DFT results

clean ZrN(100) surface with an adsorbed Mo_6 cluster, unreacted with the surface by RPBE (remark: the same calculation in r2SCAN+rVV10 missed its lab check; the program warned about an electronic state) → energy of the heaped or upright form less the flat-lying form -0.78 eV
the reaction Ru(EtCp)2* + O* → Ru(cyclo[C(CH2CH2)CHCHCHCH])(EtCp)* + OH* on Ru(10-11) by optB88-vdW//rev-vdW-DF2 (remark: this method puts whole depositions too far uphill) → reaction energy E_rxn, non-interacting separate adsorbates -1.80 eV
antipolar orthorhombic (Pbca) ZrO2 with Sr on 3.12% of the cation sites and compensating vacancies on 1.56% of the O sites, clamped to the polar phase's (001) plane at -1% biaxial strain, in its own lowest orientation, one quasi-random Zr31SrO63 cell by r2SCAN+rVV10 (remark: not checked against measurements) → theoretical energy gap (counting any defect levels) 4.2 eV
glassy InGaZnO4, Zn atom (bonded to 4 O; 2.69 Å from the defect) at interstitial H (charge +1; as a hydroxyl; nearest metals Ga at 2.3 Å, In at 2.6 Å, Ga at 2.6 Å, Zn at 2.7 Å and Ga at 2.9 Å) by LAK on r2SCAN geometries (remark: such values missed their lab check; a learned potential made the glass; the sign means little, as η is near 1) → C_Q (e²qQ/h) of ⁶⁷Zn 21.3 MHz
non-defect Zn-O bond near the interface of a-InGaZnO4 covered by a-HfO2, 0.4 Å into the amorphous HfO2 from interface 1, total charge 0, reaction: Zn-O + H2 → Zn-H + H-O by RPBE (remark: one path at one site in one model; the reactants have a lower arrangement; the products have a lower arrangement; not checked against measurements) → energy difference between final and initial states, E_f − Ei 0.29 eV
LiNbO3 (space group R3c), LiNbO3-type crystal, [1-100] shear loading on (11-20), cell otherwise free to relax by DFT-r2SCAN → lowest Γ-point optical mode frequency at a shear strain of 15.8% (imaginary frequencies given as negative) 3.32 THz
gaseous IrOCl4⁻, triplet, anion of: tetrachlorooxoiridium by ωB97X-D3(BJ) → stockholder (Hirshfeld) charge on Ir 0.39 e, stockholder (Hirshfeld) charge on O -0.19 e, Hirshfeld atomic charge of each Cl -0.30 e, Hirshfeld Nα − Nβ for the Ir atom 0.96, Hirshfeld Nα − Nβ for the O atom 0.85, Hirshfeld spin population per Cl atom 0.05
OH-terminated amorphous SiO2 (4.1 OH nm⁻²), isopropoxodimethylaluminium adsorbed on a full inhibitor layer of acetic acid (bound by AcOH + OH* → C2H3O2* + H2O; 3.4 per nm²), less one molecule per cell,, 1.45 nm² slab cell, gas phase at 10 Pa by transition-state theory on ωB97M-V//r2SCAN+rVV10 (remark: not checked against measurements; one patch of a glass that a learned potential made; the slab has a lower form; with estimated vibrations) → log10 θeq of the intact molecule at 250 °C, neglecting reactions -2.6